We ran r2SCAN on an O atom (bonded to 2 In and 1 Ga; 4.00 Å from the defect) at an O vacancy (charge 0; the missing O was bonded to 1 In and 2 Ga; nearest metals Ga at 1.5 Å, In at 1.9 Å, Ga at 2.7 Å, Zn at 3.2 Å and Zn at 3.3 Å) in low-density a-InGaZnO4 (ρ = 4.75 g/cm³) (remark: such values missed their lab check; a learned potential made the glass) and found that its ¹⁷O quadrupolar coupling constant C_Q is 4.22 MHz and its asymmetry parameter of the nuclear quadrupole interaction is 0.45.